Q: What does DD-PBE0 on HSE06 geometries give for interstitial N complexed with an Y-for-Al substitution in AlN (charge +1, spin 1, about C1 symmetry, nucleus: Al with 4 N at 1.84 to 1.88 Å, 2.75 Å from the atom with the most spin)?
A: The ²⁷Al nuclear quadrupole coupling constant (NQCC) is 13.4 MHz and the atomic spin population (Voronoi partitioning) is 0.041 electrons.

Q: What does r2SCAN on HSE06 geometries give for a Ge-for-Al substitution complexed with a C-for-O substitution in corundum (Al₂O₃) (charge 0, spin 1/2, about C1 symmetry, nucleus: Al with 5 O at 1.86 to 2.05 Å and 1 C at 2.03 Å, 2.03 Å from the atom with the most spin)?
A: The ²⁷Al nuclear quadrupole coupling constant (NQCC) is -6.31 MHz and the atomic spin population (Voronoi partitioning) is 0.038 electrons.